First-principles data

When a neutral As vacancy in NaScAs2O7 (C2) (33-atom cell) is calculated with LDA, the M_tot per cell is 1 μ_B and the maximum local spin moment is 0.315 μ_B.

When Ca1 O4 Sb2 (#12) is calculated with mBEEF (remark: doubtful: it relaxed to a cell whose proportions differ from the given one's by over 8%), the formation energy is -2.0 eV atom⁻¹.

We ran PBEsol+U on the (010) face of O3 Ru1 Ti1 (#11) (11.0 Å film) (remark: doubtful: the gap is so narrow that the bands may be crossed or inverted) and found that its theoretical VBM–CBM gap is 0.1 eV.

When Hf substituting for Nb (site 1 of 2) in NbRh (P2/m) (1 in 12) is calculated with r2SCAN, the average of the 12 shortest interatomic distances from the doping site is 2.853 Å and the volumetric strain based on volume per atom is 1.302 %.

When the (111) surface of Fr2PdBr6 (Fm-3m) (12.4 Å film) is calculated with HSE06, the surface energy γ is 0.1 J m⁻².

When the point defect Pt_{Pd} (11-fold site) in As1 Au1 Pd5 (#123) (1 in 20) is calculated with HSE06, the near-Fermi-level density of states (DOS, window half-width ≈ 0.4 eV) is 0.350 states/eV per atom.

When the point defect Ge_{B} in KBO2 (potassium metaborate) (#167) (1 in 12) is calculated with DD-r2SCANH (remark: doubtful), the theoretical largest Eg near the Fermi energy is 5.092 eV.

We ran HSE06 on the neutral point defect Ar_{i} in Ga2O3 (gallium sesquioxide) (#194) (40-atom cell) and found that its theoretical largest Eg near the Fermi energy is 3.065 eV and its theoretical ε(lowest unoccupied) − ε(highest occupied) is 3.065 eV. Experiment gives undoped Ga2O3 (C2/m) a band gap of 4.9 eV (direct).